Computed values

aqueous Si–C hydrolysis by H2O in SiC or SiCO modeled as a Si(OH)₃-CH₂SiH₃ cluster, 1 further explicit water, in pure water, direct path with no adduct by LC-ωPBE-D3(BJ)/SMD//B3LYP-D4 (remark: this method missed its lab check) → Gibbs free energy of the reactant complex relative to the separated reactants at 25 °C 15.3 kJ mol⁻¹, Gibbs energy of the transition state relative to the separated reactants (Si-O forms, Si-C breaks and H transfer, 25 °C) 201.5 kJ/mol, G_rel of the product complex (25 °C, reference: infinitely separated reactants) -56.4 kJ mol⁻¹